formula	system	functional	remark	average Si-N back-bond ICOHP before surface modification (bonds that stay intact, surface Si that receives 1 added Br) [eV]	final-state average ICOHP of the unbroken back bonds to N of surface Si atoms having 1 added Br neighbours [eV]
β-Si3N4(0001) with 6.0 OH and 6.0 NH per nm², after replacing 0.7 OH per nm² by Br	A = 1.50 nm² per surface cell	r²SCAN+rVV10	from a provisional projection; the starting surface has a lower form	-8.18	-8.17